Calculated properties

| compound | space group | case | functional | remark | γ_surf [J/m²] | experiment |
|---|---|---|---|---|---|---|
| TiIrO4 | Cmmm | (010) surface, 9.8 Å film | DFT-PBE | - | 0.83 | - |
| (11-20)-oriented PbSb2O6-type CaSb2O6 surface | - | 7.9 Å film | DFT-PBEsol | - | 1.37 | - |
| (0001)-oriented ω-Zr surface | #191 | 5.2 Å film | DFT-PBE | doubtful: it includes the strain energy of another functional's geometry | 2.11 | Zr (α (hcp), P63/mmc): mean surface energy = 1.9 J/m² |
| WMoGeSi3 | Amm2 | (010) surface, 9.1 Å film | SevenNet-l3i5 (machine-learned potential) | - | 1.49 | - |
| (11-20)-oriented VAlC2 surface | #186 | 4.9 Å film | DFT-PBEsol | - | 2.29 | - |
| FeCo2Pt3 | C2/m | (010) surface, 7.6 Å film | PET-OMat-S (machine-learned potential) | - | 2.17 | - |
| (010)-oriented Al5Ni3Fe2 surface | #12 | 5.9 Å film | DFT-PBEsol | doubtful | 2.24 | - |
| LiCdO2 | R-3m | (11-20) surface, 8.0 Å film | MACE-MPA-0 (machine-learned potential) | - | 0.78 | - |
| (101)-oriented C16 CuAl2 surface | - | 3.7 Å film | DFT-PBEsol | - | 1.35 | - |
| (10-10)-oriented TiZr2N3 surface | #164 | 10.9 Å film | DFT-PBE | doubtful: it includes the strain energy of another functional's geometry | 2.69 | - |
| (11-20)-oriented PbTaSe2 surface | #187 | 6.8 Å film | AM05 | doubtful: it includes the strain energy of another functional's geometry | 0.93 | - |
| (110)-oriented L21 SnFe2Ti surface | - | 8.4 Å film | DFT-PBE | doubtful: it includes the strain energy of another functional's geometry | 1.91 | - |